DFT results

| crystal | space group | theory | result |
|---|---|---|---|
| Ga1 Rh5 Ti6 | Immm | DFT (r2SCAN) | states at the Fermi level per eV per atom of its element (Ti 3d) 1.18; states at the Fermi level per eV per atom of its element (Rh 4d) 0.39; states at the Fermi level per eV per atom of its element (Ga 4s) 0.019; states at the Fermi level per eV per atom of its element (Ga 4p) 0.20 |
| Fe1 S12 Ti6 | C2/m | DFT (r2SCAN) | states at the Fermi level per eV per atom of its element (Fe 3d) 0.47; states at the Fermi level per eV per atom of its element (Ti 3d) 0.61; states at the Fermi level per eV per atom of its element (S 3p) 0.058 |
| Al10 Fe2 Th1 | Cmcm | DFT (r2SCAN) | states at the Fermi level per eV per atom of its element (Th 6d) 0.30; states at the Fermi level per eV per atom of its element (Th 5f) 0.15; states at the Fermi level per eV per atom of its element (Fe 3d) 0.46; states at the Fermi level per eV per atom of its element (Al 3p) 0.097 |
| Fe1 Ga5 U1 | P4/mmm | DFT (r2SCAN) | states at the Fermi level per eV per atom of its element (U 6d) 0.25; states at the Fermi level per eV per atom of its element (U 5f) 0.92; states at the Fermi level per eV per atom of its element (Fe 3d) 0.98; states at the Fermi level per eV per atom of its element (Ga 4s) 0.025; states at the Fermi level per eV per atom of its element (Ga 4p) 0.17 |
| Ca1 Ir3 Si2 | P6/mmm | DFT (r2SCAN) | states at the Fermi level per eV per atom of its element (Ca 3d) 0.15; states at the Fermi level per eV per atom of its element (Ir 5d) 0.34; states at the Fermi level per eV per atom of its element (Si 3p) 0.19 |
| Au1 Ga1 Sr1 Zn2 | Imm2 | DFT (r2SCAN) | states at the Fermi level per eV per atom of its element (Sr 4d) 0.81; states at the Fermi level per eV per atom of its element (Au 5d) 0.095; states at the Fermi level per eV per atom of its element (Zn 3d) 0.010; states at the Fermi level per eV per atom of its element (Ga 4s) 0.053; states at the Fermi level per eV per atom of its element (Ga 4p) 0.72 |
| Rb6 Sc1 Se4 | P6_3mc | r²SCAN+rVV10 | states at the Fermi level per eV per atom of its element (Sc 3d) 0.20; states at the Fermi level per eV per atom of its element (Se 4p) 0.013 |
| C3 Hf2 Ta1 | Pnma | DFT (r2SCAN) | states at the Fermi level per eV per atom of its element (Hf 5d) 0.19; states at the Fermi level per eV per atom of its element (Ta 5d) 0.39; states at the Fermi level per eV per atom of its element (C 2p) 0.15 |